Calculated properties

Task: estimate the derived from r2SCAN and from the RPA on formation and cohesion (on r2SCAN's orbitals) result for Al2S3 (space group Pnma).
Answer: shift in formation energy E_f on going from DFT to RPA -0.10 eV/atom

Task: estimate the r²SCAN result for TiGe2N4 (space group R-3).
Answer: E_f -0.59 eV/atom